formula	space group	system	method	remark	E_vac − E_VBM [eV]
Al2 Te6 Zn3	C2	(20-1) surface	r2SCAN+rVV10	-	5.4
Bi2Al4O9	Pbam	(010) surface	DFT-r2SCAN	-	5.9
AgHg2InTe4	I-42m	(001) surface	r2SCAN+rVV10	-	5.3
Cd2 S1 Te1	R3m	(11-20) surface	r2SCAN+rVV10	-	5.5
Ho2O2S (holmium oxysulfide)	P-3m1	(01-11) surface	DFT-r2SCAN	4f levels left out	5.4
BaTi4O9	Pmmn	(001) surface	DFT-r2SCAN	-	7.4
Ga4 Ge1 Sb2 Se1	I-42m	(102) surface	DFT-r2SCAN	-	4.9
Ge1 Hf1 Te4	Cmc2_1	(010) surface	r2SCAN+rVV10	-	4.8
F2 K1 Mg2 Na1 O10 Si4	C2/m	(001) surface	DFT-r2SCAN	-	6.1
Ge2 O6 Ti1	C2/c	(110) surface	DFT-r2SCAN	-	7.9
Ca4ZnO5	I4/m	(001) surface	DFT-r2SCAN	-	4.3
As1 In1 S3	Cmc2_1	(010) surface	r2SCAN+rVV10	-	6.0
SrZnF4	Cmc21	(010) surface	r2SCAN+rVV10	-	7.5
Au2 F8 Pb1	P-1	(01-1) surface	r2SCAN+rVV10	-	9.2
Ag1 Ga1 S3 Zn1	I-42d	(110) surface	DFT-r2SCAN	-	6.2
MoF3 (molybdenum trifluoride)	R-3c	(01-12) surface	r2SCAN+U	-	7.2